compound & space group & case & functional & remark & result & lab value \\
\hline
O4 Si1 Sn1 & Cmmm, no. 65 & (010) face, 6.4 Å film & PBEsol & - & computed band gap 1.6 eV & - \\
hexagonal La2O3 & P-3m1 & neutral O vacancy (4-fold site), 30-atom cell, O-rich & MACE-MPA-0 (machine-learned potential) & - & defect formation energy 6.0 eV & - \\
wurtzite gallium phosphide & P6$_{3}$mc, no. 186 & (10-10) face, 10.0 Å film & PBE & - & electron affinity 3.8 eV & GaP (F-43m): electron affinity = 4 eV (300 K) \\
Ga1 Ge1 Sb1 Te4 & R3m, no. 160 & - & rev-vdW-DF2 & - & energy of formation -0.1 eV per atom & - \\
Cu2CdTiS4 & I-42m & - & PET-OMat-S (machine-learned potential) & - & bulk modulus 72 GPa & - \\
GaAlAsBi & I212121 & Si substituting for Ga, under +2% of biaxial strain in the (001) plane ({001} on the underlying tetragonal axes), 12.5% Si & PBEsol & - & lattice constant a 6.132 Å; lattice constant b 6.136 Å; lattice constant c 11.63 Å; mean distance from the doped site to its 4 nearest neighbours 2.579 Å; change in volume per atom -0.234 % & - \\
AlGaP2 & P3m1 & (11-20) surface, 7.8 Å film & PBEsol & - & electron affinity 3.9 eV & - \\
Ba2 Hf1 O6 Ru1 & P4/mmm, no. 123 & fluorine on the oxygen site (F$_{O}$) (next to 2 Ru), 16.7% F & r2SCAN & not the ground state; doubtful & spin polarisation near the Fermi level -44.05 %; net spin moment of the cell 1.433 μB; largest spin moment on one atom 1.113 μB & - \\